Computed values

According to r2SCAN+U, Tb2Co(SO4)2(TeO3)2 (space group P-1) has a first-neighbor distance r(S–O) of 1.47 Å, a first-neighbor distance r(Te–O) of 1.88 Å, a first-neighbor distance r(Co–O) of 2.06 Å and a first-neighbor distance r(Tb–O) of 2.27 Å.
According to r2SCAN+rVV10, Sr<sub>5</sub>CaS<sub>6</sub> (space group C2/m, No. 12) has a first-neighbor distance r(Ca–S) of 2.92 Å and a first-neighbor distance r(Sr–S) of 2.98 Å.
According to DFT (r2SCAN), Sr<sub>2</sub>InTaO<sub>6</sub> (space group P2<sub>1</sub>/c, No. 14) has a first-neighbor distance r(Ta–O) of 1.99 Å, a first-neighbor distance r(In–O) of 2.15 Å and a first-neighbor distance r(Sr–O) of 2.52 Å.
At the DFT (r2SCAN) level, Gd4Ru6O19 (space group I23) shows a first-neighbor distance r(Ru–O) of 1.95 Å and a first-neighbor distance r(Gd–O) of 2.40 Å.